Compound; Symmetry; System; Method; Remark; ω_max(Γ) [1/cm]; observed
La6As2PSb3; C2/m, No. 12; -; PBEsol; without LO-TO splitting; 207; -
SnGe2Si3N8; R-3m; -; PET-OMat-S+D3(BJ) (machine-learned potential); without LO-TO splitting; 866; -
WTi3Si4; Pmm2; -; PBEsol; without LO-TO splitting; 435; -
FeAgO4; I-4, No. 82; -; r²SCAN; without LO-TO splitting; 801; -
Sn2Pb2S2TeSe; Pm; +2.4% uniaxial strain along [100]; rVV10; without LO-TO splitting; 241; -
K2Li2Cd2Se3S; C2, No. 5; on the lattice of Rb2Li2Cd2Se3S; PBEsol; without LO-TO splitting; 341; -
AlB3N3P; R3m, No. 160; -; HSE06; without LO-TO splitting; 1176; -
Mg2AgAlSe4; I-42m, No. 121; -; HISS; without LO-TO splitting; 368; -
double perovskite strontium aluminum tantalate; Fm-3m, No. 225; +2.4% uniaxial strain along [001], other dimensions held; LDA; without LO-TO splitting; 858; -
15R-silicon carbide; -; +1.6% biaxial strain in the (11-20) plane; r²SCAN; without LO-TO splitting; 910; unstrained SiC (15R, R3m): highest zone-centre phonon 965 cm⁻¹ (Raman)
Pd2InF8; C2/m, No. 12; -1% uniaxial strain along [010]; PET-MAD-S 1.6 (machine-learned potential); without LO-TO splitting; 587; -
CaNi2P2; I4/mmm, No. 139; -; HSE06; without LO-TO splitting; 372; -
ZnHg4Se2Te3; I-4m2, No. 119; -; Stillinger-Weber (force field); without LO-TO splitting; 261; -
C15 NbCr2; -; -; PET-OMat-S (machine-learned potential); without LO-TO splitting; 391; -
RbCdP; P-6m2, No. 187; -; PBEsol; without LO-TO splitting; 274; -
MgIr2Sn2; P-3m1; -0.75% biaxial strain in the (11-20) plane; HSE06; without LO-TO splitting; 312; -
NbVW; P-3m1, No. 164; +1.8% shear strain between [0001] and [1-100]; SevenNet-0 (machine-learned potential); without LO-TO splitting; 217; -
Mg2GeZnO4; Pmm2, No. 25; -; r²SCAN+rVV10; without LO-TO splitting; 630; -
NaGaGeO4; I-4, No. 82; -; LDA; "doubtful: it relaxed to a cell whose proportions differ from the given one's by over 8%; without LO-TO splitting"; 796; -
Sr2PdPt; R3m, No. 160; on the lattice of Sr2PdCu; r²SCAN; without LO-TO splitting; 222; -
SrZn5; P6/mmm, No. 191; on the lattice of SrPt5; PBEsol; without LO-TO splitting; 192; -
Ti3Mo2; R-3m; -; PBEsol; without LO-TO splitting; 252; -
SnGe3Si6; R3m; -; MACE-MPA-0 (machine-learned potential); without LO-TO splitting; 403; -
LaZnSi; P6_3/mmc, No. 194; -; HSE12s; without LO-TO splitting; 326; -